First-principles data

Within transition-state theory on ωB97M-V//r2SCAN+rVV10, the reaction O-[C3H9Si]* + TaCl5 → O-TaCl4* + [C3H9Si]Cl at a full inhibitor layer of (dimethylamino)trimethylsilane (bound by SiMe3(NMe2) + H* → SiC3H9* + C2H7N; 0.7 per nm²) on methylated amorphous SiO2 (a model of SiOCH), with 2.8 Si-CH3 and 1.4 OH per nm² (1.45 nm² cell, gas at 10 Pa) (remark: not checked against measurements; one patch of a glass that a learned potential made; the slab may have a lower form; with estimated vibrations) is found to have a log10(net TOF / s⁻¹) at 250 °C, without competing reactions of -10.6, a log10(net TOF / s⁻¹) at 400 °C, without competing reactions of -8.4 and a log10(net TOF / s⁻¹) at 550 °C, without competing reactions of -7.0.
An O atom (bonded to 2 In and 1 Zn; to 2 In and 2 Zn without the defect; 3.03 Å from the defect) at interstitial H (charge -1; as a hydroxyl; nearest metals In at 2.5 Å, In at 2.6 Å, In at 2.8 Å, Zn at 2.8 Å and Ga at 3.0 Å) in amorphous In-Ga-Zn oxide (In:Ga:Zn = 1:1:2) was studied in r2SCAN (remark: such values missed their lab check; a learned potential made the glass; metals trap two of the electrons, and in HSE06 such forms are almost never as stable as charge +1; includes a lasting rearrangement of the glass; the sign means little, as η is near 1), where its ¹⁷O NMR quadrupolar coupling parameter C_Q equals -2.05 MHz and its η_Q equals 0.94.
Within scalar-relativistic r2SCAN, an isolated pair of neutral Ar and Fe atoms (lowest electronic state found, spin-unrestricted) is found to have a N_α − N_β at R = 0.5 Å of 0.00, a N_α − N_β at R = 0.6 Å of 0.00, a N_α − N_β at R = 0.7 Å of 0.00, a N_α − N_β at R = 0.8 Å of 0.00, a N_α − N_β at R = 0.9 Å of 0.00 and a N_α − N_β at R = 1 Å of 2.
Within PBEsol + Boltzmann transport with a constant mean free path, SrCd2 (space group No. 74) (r²SCAN geometry, a < b < c setting) (remark: the same calculation in r2SCAN missed its lab check) is found to have an apparent carrier concentration from the magnitude of the mean Hall coefficient at 295 K of 9.58 ×10²² cm⁻³ and a Hall-effect mobility at 295 K per nm of carrier mean free path of 0.335 cm² V⁻¹ s⁻¹.